Task: estimate the DFT-LDA result for vacancy-compensated Pb-doped Pca2₁ ZrO2, Pb on 6.25% of cation sites and vacancies on 3.12% of O sites (0 GPa, Zr30Pb2O62 quasirandom supercell, single configuration) (remark: not checked against measurements).
Answer: mean optical permittivity 5.64

Task: estimate the GGA-PBEsol result for polar orthorhombic (Pca21) ZrO2 ((111) film at +3% biaxial strain, uniform polarization reversal with the polar and spacer layers swapping roles) (remark: not checked against measurements).
Answer: spontaneous polarization (half the charge switched along c) 43.6 μC/cm²

Task: estimate the r2SCAN+rVV10 result for Hf(NMe2)4/Ni(111) (molecular adsorbate, areal density 1.20 nm⁻²) (remark: this method missed its lab check).
Answer: adsorption energy (negative if bound) -3.06 eV

Q: What does RPBE on r2SCAN+rVV10 geometries give for one Ir atom on a free-standing h-BN monolayer with a four-atom vacancy (one N atom plus its three nearest neighbors removed) (remark: the same calculation in r2SCAN+rVV10 missed its lab check)?
A: The binding energy (at its deepest site, against the free atom, positive if bound) is 6.65 eV and the energy relative to an adatom on the pristine sheet (at its deepest site) is -6.42 eV.